Relaxed structures from a DFT study of Al on Ga's site next to a vacancy of Ga in InGaZnO4 (P2/m); Ga and Zn ordered in rows

They can include metastable forms, forms that only their symmetry keeps from distorting, and reference structures, such as a clean host or a free molecule. Many lattices were held, and may come from another functional. Learned potentials proposed many of the starting structures, and made any amorphous part.

A supercell with the defect (1 Al, 10 Ga, 12 In, 48 O and 12 Zn atoms, charge -3), relaxed in r2SCAN:
83
Lattice="1.6403 4.7527 -8.5799 1.5974 -6.6892 -8.6074 -9.9304 5.6838 -0.0275" pbc="T T T"
O -0.171 0.037 -17
O -4.99 2.83 -16.952
O -1.849 0.916 -14.935
O -6.599 3.758 -14.913
Zn -0.141 -0.056 -14.677
Ga -4.999 2.832 -14.597
O -3.383 -0.015 -12.857
O -6.673 5.65 -12.787
O 1.644 -2.857 -12.671
O -0.043 -0.005 -12.689
O -4.991 2.842 -12.672
O -1.733 2.9 -12.564
In -0.095 -1.955 -11.711
In -1.721 0.93 -11.677
In 1.603 0.92 -11.679
In -4.995 0.9 -11.634
In -6.676 3.763 -11.609
In -3.327 3.807 -11.235
O -1.742 -0.964 -10.661
O -6.708 7.563 -10.658
O -0.006 -3.855 -10.626
O -4.989 -1.035 -10.582
O -6.698 1.829 -10.552
O -3.365 1.761 -10.566
O -0.006 1.869 -10.551
O 1.564 -0.969 -10.523
O -5.143 4.774 -10.524
O -1.523 4.863 -10.481
O -3.263 3.841 -8.789
Zn -0.071 -3.841 -8.665
Zn -1.708 -0.973 -8.697
Zn -6.637 7.603 -8.68
Ga -3.403 -3.783 -8.639
Ga -5.038 -0.993 -8.609
Ga 1.604 -0.998 -8.573
Ga -6.7 1.818 -8.598
Ga 0.002 1.861 -8.601
O -5.11 0.864 -8.494
Zn -3.347 1.901 -8.464
O -0.012 3.713 -8.456
Ga -1.668 4.761 -8.472
O -3.412 -1.921 -8.371
O -6.751 3.68 -8.434
Zn -4.964 4.747 -8.426
O -8.311 6.576 -8.388
O -0.014 -1.905 -8.282
O -8.309 0.9 -8.273
O -1.563 0.928 -8.321
O -4.94 6.78 -8.245
O -1.522 4.827 -6.595
O -3.313 1.637 -6.472
O -8.36 4.685 -6.46
O -5.082 -1.011 -6.449
O -6.689 1.806 -6.429
O -0.034 1.845 -6.413
O -5.208 4.991 -6.444
O 0.01 -3.797 -6.311
O -1.641 -0.985 -6.303
O -6.542 7.675 -6.281
Ga -8.315 0.894 -6.153
Ga -0.026 -1.924 -6.132
Ga -1.674 0.928 -6.146
Zn -6.6 3.765 -6.077
Zn -8.238 6.625 -6.085
Al -4.999 6.697 -6.144
Zn -3.383 -1.902 -5.982
Zn -0.047 3.79 -6.045
Zn -4.977 0.916 -5.934
O -0.017 -1.908 -4.184
O -1.634 0.94 -4.199
O -6.642 3.749 -4.097
O -3.31 3.767 -4.07
O -8.227 6.647 -4.099
O -4.985 0.856 -3.957
In -4.941 4.736 -3.183
In -3.306 1.927 -3.081
In 0.007 1.901 -3.087
In -8.267 4.727 -3.081
In -1.66 -0.946 -3.049
In -6.648 1.863 -3.036
O 0.013 -0.006 -2.056
O -5.027 2.867 -1.943
Zn 0.005 -0.022 -0.061

A supercell with the defect (1 Al, 10 Ga, 12 In, 48 O and 12 Zn atoms, charge -3), relaxed in HSE06:
83
Lattice="1.6403 4.7527 -8.5799 1.5974 -6.6892 -8.6074 -9.9304 5.6838 -0.0275" pbc="T T T"
O -0.18 0.042 -17.013
O -4.984 2.833 -16.985
O -1.849 0.914 -14.918
O -6.584 3.765 -14.907
Zn -0.138 -0.051 -14.669
Ga -4.999 2.835 -14.572
O -3.387 -0.015 -12.847
O -6.675 5.647 -12.78
O 1.642 -2.856 -12.658
O -0.043 -0.009 -12.676
O -5.003 2.838 -12.661
O -1.728 2.899 -12.551
In -0.096 -1.955 -11.705
In -1.723 0.93 -11.677
In 1.603 0.919 -11.681
In -4.996 0.9 -11.631
In -6.677 3.763 -11.601
In -3.323 3.81 -11.235
O -1.743 -0.961 -10.672
O -6.706 7.557 -10.67
O -0.006 -3.857 -10.635
O -4.986 -1.03 -10.592
O -6.698 1.829 -10.557
O -3.367 1.77 -10.579
O -0.003 1.868 -10.563
O 1.568 -0.969 -10.528
O -5.134 4.771 -10.536
O -1.528 4.86 -10.485
O -3.258 3.843 -8.778
Ga -3.405 -3.782 -8.658
Zn -0.071 -3.838 -8.67
Zn -1.708 -0.972 -8.704
Zn -6.637 7.602 -8.687
Ga -5.042 -0.995 -8.619
Ga 1.599 -1.001 -8.579
Ga -6.702 1.817 -8.607
Ga 0.001 1.858 -8.619
O -5.122 0.857 -8.495
Zn -3.34 1.897 -8.464
O -0.011 3.701 -8.468
Ga -1.667 4.76 -8.473
O -3.421 -1.925 -8.381
O -6.762 3.674 -8.441
Zn -4.964 4.752 -8.425
O -8.319 6.571 -8.396
O -0.01 -1.902 -8.292
O -8.304 0.904 -8.275
O -1.551 0.93 -8.334
O -4.931 6.789 -8.252
O -1.49 4.845 -6.611
O -3.304 1.602 -6.476
O -8.371 4.684 -6.456
O -5.092 -1.023 -6.44
O -6.692 1.808 -6.418
O -0.043 1.842 -6.399
O -5.231 5.007 -6.448
O 0.023 -3.789 -6.302
O -1.631 -0.987 -6.295
O -6.545 7.688 -6.278
Ga -0.022 -1.923 -6.118
Ga -8.308 0.897 -6.146
Ga -1.668 0.921 -6.133
Zn -6.612 3.771 -6.066
Zn -8.243 6.626 -6.076
Al -5.003 6.705 -6.138
Zn -3.384 -1.905 -5.973
Zn -0.04 3.789 -6.036
Zn -4.979 0.907 -5.931
O -0.017 -1.908 -4.174
O -1.637 0.939 -4.189
O -6.643 3.752 -4.083
O -8.228 6.646 -4.085
O -3.311 3.767 -4.048
O -4.983 0.86 -3.947
In -4.942 4.738 -3.182
In -3.306 1.926 -3.076
In 0.006 1.902 -3.087
In -8.267 4.727 -3.072
In -1.66 -0.946 -3.044
In -6.648 1.862 -3.039
O 0.01 -0.004 -2.068
O -5.029 2.866 -1.953
Zn 0.007 -0.022 -0.067

A supercell with the defect (1 Al, 10 Ga, 12 In, 48 O and 12 Zn atoms, charge -3), relaxed in PBEsol:
83
Lattice="1.6403 4.7527 -8.5799 1.5974 -6.6892 -8.6074 -9.9304 5.6838 -0.0275" pbc="T T T"
O -0.167 0.04 -16.999
O -4.99 2.83 -16.946
O -1.836 0.917 -14.938
O -6.6 3.76 -14.914
Zn -0.132 -0.056 -14.678
Ga -5 2.835 -14.597
O -3.382 -0.018 -12.858
O -6.671 5.651 -12.784
O 1.642 -2.856 -12.675
O -0.043 -0.008 -12.692
O -4.989 2.845 -12.67
O -1.734 2.9 -12.565
In -0.096 -1.955 -11.708
In -1.721 0.93 -11.68
In 1.603 0.92 -11.678
In -4.995 0.899 -11.639
In -6.676 3.762 -11.608
In -3.327 3.806 -11.235
O -1.741 -0.963 -10.659
O -6.707 7.563 -10.654
O -0.005 -3.855 -10.624
O -4.989 -1.035 -10.584
O -6.697 1.827 -10.556
O -3.365 1.759 -10.563
O -0.008 1.869 -10.553
O 1.563 -0.97 -10.525
O -5.142 4.776 -10.517
O -1.524 4.863 -10.48
O -3.265 3.837 -8.794
Zn -0.069 -3.838 -8.664
Zn -1.707 -0.971 -8.698
Zn -6.636 7.604 -8.679
Ga -3.4 -3.78 -8.635
Ga -5.039 -0.992 -8.609
Ga 1.602 -1 -8.574
Ga -6.7 1.816 -8.602
Ga 0.003 1.861 -8.603
O -5.109 0.864 -8.494
Zn -3.345 1.898 -8.468
O -0.007 3.713 -8.454
Ga -1.669 4.759 -8.472
O -3.41 -1.916 -8.369
O -6.752 3.678 -8.437
Zn -4.965 4.743 -8.429
O -8.308 6.577 -8.385
O -0.018 -1.904 -8.282
O -8.311 0.9 -8.271
O -1.563 0.928 -8.32
O -4.939 6.781 -8.234
O -1.523 4.827 -6.596
O -3.316 1.638 -6.478
O -8.361 4.687 -6.462
O -5.211 4.977 -6.453
O -5.078 -1.013 -6.447
O -6.682 1.807 -6.428
O -0.037 1.849 -6.413
O 0.012 -3.796 -6.312
O -1.644 -0.988 -6.303
O -6.554 7.677 -6.28
Ga -8.31 0.897 -6.15
Al -5.001 6.695 -6.155
Ga -0.026 -1.922 -6.129
Ga -1.678 0.926 -6.145
Zn -6.609 3.765 -6.074
Zn -8.246 6.627 -6.085
Zn -3.382 -1.906 -5.979
Zn -0.046 3.793 -6.046
Zn -4.973 0.912 -5.932
O -0.016 -1.908 -4.181
O -1.639 0.941 -4.198
O -6.642 3.749 -4.097
O -3.31 3.767 -4.077
O -8.229 6.645 -4.102
O -4.984 0.857 -3.958
In -4.94 4.735 -3.179
In -3.308 1.929 -3.075
In 0.006 1.901 -3.089
In -8.267 4.727 -3.079
In -1.66 -0.946 -3.048
In -6.647 1.863 -3.035
O 0.012 -0.004 -2.053
O -5.027 2.866 -1.94
Zn 0.007 -0.021 -0.06

A supercell with the defect (1 Al, 10 Ga, 12 In, 48 O and 12 Zn atoms, charge -3), relaxed in RPBE:
83
Lattice="1.6403 4.7527 -8.5799 1.5974 -6.6892 -8.6074 -9.9304 5.6838 -0.0275" pbc="T T T"
O -0.164 0.029 -16.983
O -4.987 2.829 -16.931
O -1.843 0.917 -14.935
O -6.613 3.756 -14.915
Zn -0.145 -0.084 -14.689
Ga -4.996 2.835 -14.61
O -3.38 -0.012 -12.867
O -6.668 5.655 -12.787
O 1.648 -2.856 -12.689
O -0.042 -0.002 -12.702
O -4.977 2.849 -12.677
O -1.74 2.906 -12.564
In -0.101 -1.958 -11.74
In -1.721 0.93 -11.682
In 1.603 0.92 -11.677
In -4.992 0.899 -11.641
In -6.673 3.762 -11.617
In -3.329 3.806 -11.232
O -1.743 -0.978 -10.671
O -0.015 -3.846 -10.636
O -4.984 -1.043 -10.586
O -3.363 1.747 -10.557
O -6.696 1.828 -10.553
O -6.708 7.565 -10.648
O 1.556 -0.976 -10.531
O -0.011 1.869 -10.545
O -5.154 4.78 -10.512
O -1.516 4.879 -10.48
O -3.27 3.834 -8.826
Zn -0.072 -3.84 -8.675
Zn -1.709 -0.975 -8.708
Zn -6.634 7.598 -8.672
Ga -3.399 -3.786 -8.637
Ga -5.032 -0.993 -8.615
Ga 1.605 -1.003 -8.583
Ga -6.694 1.819 -8.598
Ga -0.004 1.861 -8.593
O -5.096 0.869 -8.489
Zn -3.35 1.911 -8.454
Ga -1.683 4.755 -8.467
O -3.406 -1.922 -8.364
O -6.737 3.688 -8.436
O -0.018 3.721 -8.442
Zn -4.955 4.735 -8.412
O -8.309 6.573 -8.39
O -0.018 -1.905 -8.283
O -8.311 0.905 -8.281
O -1.58 0.929 -8.325
O -4.935 6.762 -8.237
O -1.635 4.763 -6.57
O -8.35 4.677 -6.454
O -5.073 -0.996 -6.448
O -3.305 1.742 -6.438
O -6.68 1.808 -6.433
O -0.032 1.846 -6.417
O -5.129 4.956 -6.41
O -0.002 -3.807 -6.307
O -1.648 -0.977 -6.304
O -6.535 7.664 -6.284
Al -4.987 6.685 -6.151
Ga -0.029 -1.924 -6.132
Ga -8.312 0.899 -6.15
Ga -1.688 0.944 -6.148
Zn -6.579 3.769 -6.086
Zn -0.077 3.802 -6.062
Zn -8.237 6.623 -6.091
Zn -3.382 -1.905 -5.978
Zn -4.955 0.933 -5.943
O -0.019 -1.906 -4.182
O -1.631 0.939 -4.202
O -6.645 3.742 -4.107
O -3.308 3.765 -4.148
O -8.226 6.647 -4.106
O -4.987 0.848 -3.966
In -4.934 4.731 -3.217
In -3.308 1.935 -3.109
In 0.007 1.903 -3.09
In -8.266 4.727 -3.083
In -1.662 -0.944 -3.045
In -6.645 1.862 -3.033
O 0.016 -0.003 -2.045
O -5.014 2.871 -1.947
Zn 0.006 -0.02 -0.053
